First-principles data

formula & system & functional & remark & quadrupole coupling eQVzz/h of ⁹³Nb [MHz] \\
\hline
Si & Nb substitutional (Nb$_\text{Si}$), charge -1, spin 1, about Td symmetry, nucleus: Nb with 4 Si at 2.50 Å, part of the defect and with the most spin & PBEsol on HSE06 geometries & not checked against measurements & 0.00 \\